Computed values

CsTc3Te3 (P63/m)
functional: r2SCAN+rVV10
DOS at E$_F$: 0.29 per eV per atom

SmPtGe (Imm2)
functional: DFT-PBE
DOS at E$_F$: 0.65 per eV per atom

ThTi$_2$N$_4$ (No. 65)
functional: DFT-r2SCAN
DOS at E$_F$: 0.164 per eV per atom

Co$_9$H (No. 139)
functional: DFT-r2SCAN
DOS at E$_F$: 0.64 per eV per atom

Ta$_5$WSe$_3$ (No. 59)
functional: r2SCAN+rVV10
DOS at E$_F$: 0.742 per eV per atom

Sc$_3$MnCo$_4$ (No. 229)
functional: DFT-r2SCAN
DOS at E$_F$: 0.49 per eV per atom

Hf3CoCu2Al3 (P-62m)
functional: DFT-r2SCAN
DOS at E$_F$: 0.578 per eV per atom

U$_3$Ir$_4$Ge$_4$ (No. 71)
functional: DFT-r2SCAN
DOS at E$_F$: 0.529 per eV per atom